Calculated properties

HSE06 ΔSCF on r2SCAN+rVV10 geometries predicts that a surface Hf atom (bonded to 6 O, and to N of the adsorbate; 0.8 Å below the adsorbate-free surface's top heavy atom) beside intact adsorbed SiMe3(NMe2) on bare monoclinic HfO2(-111) (coverage 0.76 per nm²) (remark: its lab check passed, but had no case like this; its calibration, in a metal, may not carry over; less sure for a transition metal in a compound) has a binding energy Eb of the hafnium 4f7/2 level with respect to the vacuum level of the surface without adsorbates (calibrated to one measured line) of 21.44 eV.
HSE06 ΔSCF on r2SCAN+rVV10 geometries predicts that a Hf atom (bonded to 4 Cl, and to F of the surface) of intact adsorbed HfCl4 on low-cristobalite SiO2(101) with surface fluorine at an areal density of 4.9 nm⁻² (0.61 nm⁻² coverage) (remark: its lab check passed, but had no case like this; its calibration, in a metal, may not carry over; less sure for a transition metal in a compound) has a binding energy Eb of the hafnium 4f7/2 level with respect to the vacuum level of the surface without adsorbates (calibrated to one measured line) of 23.68 eV.